compound, symmetry, system, method, remark, result, measured
monoclinic cesium potassium thallium fluoride (Cs2KTlF4), Cm, -, r2SCAN+D3(BJ)-ATM, -, static dielectric constant 9.0, -
tetragonal NiAu3 intermetallic, P4/mmm, "-4.5% biaxial strain in the (001) plane, other dimensions held", HSE06, -, electronic density of states near the Fermi level (within about 0.2 eV) 0.302 states/eV per atom; average electron speed at the Fermi level 8.355 10⁵ m/s; elastic strain energy 75.97 meV per atom; mean in-plane stress σ∥ (positive = tensile) -19.53 GPa, -
orthorhombic Bi2Se3, Pnma, -, BEEF-vdW, -, formation energy from the elements -0.38 eV per atom, "Bi2Se3 (R-3m): formation enthalpy -33.9 kcal/mol (298 K, free-energy function of solid estimated, Knudsen effusion)"
GaAlPSb, P3m1, -, PET-OMat-S (machine-learned potential), without LO-TO splitting, highest Γ-point phonon frequency 365 cm-1, -
monoclinic Pt3Ni2 intermetallic, C2/m, on the lattice of Rh3Ni2, r²SCAN, -, electronic density of states near the Fermi level (within about 0.2 eV) 0.974 states/eV per atom; spin polarization ratio near the Fermi energy -50.90 %; maximum local spin moment 0.851 μ_B, -
monoclinic Ge1 In2 Pb1 Te2, Cm, +2% biaxial strain in the (001) plane, r2SCAN+rVV10, "doubtful: differences from other cells or methods may come from unequal k-meshes, smearings or other settings; without LO-TO splitting", highest Γ-point phonon frequency 222 cm-1, -
monoclinic sodium copper silver chloride (Na2CuAg3Cl6), C2, "-3.6% biaxial strain in the (100) plane, other dimensions held", ωB97X, -, calculated band gap Eg 7.57 eV, -
trigonal tin platinum sulfide (SnPtS4), P-3m1, at 1 GPa, rev-vdW-DF2, -, V/N 20.1 Å3/atom, -
hexagonal VPdGa intermetallic, P-62m, -, BEEF-vdW, -, magnetic moment 0.18 μB/atom, -
rhombohedral hafnium tin sulfide (HfSn2S6), R-3, -, HSE06+D3(BJ), -, c13 14.58 GPa; c33 41.89 GPa; c44 12.65 GPa; VRH Poisson's ratio 0.248, -
PbAg2SiSTe3, Cm, -, r²SCAN, without LO-TO splitting, highest Γ-point phonon frequency 480 cm-1, -
cubic Y2CuGa intermetallic, Fm-3m, -, LAK, doubtful: it includes the strain energy of another functional's geometry, formation energy from the elements -0.46 eV per atom, -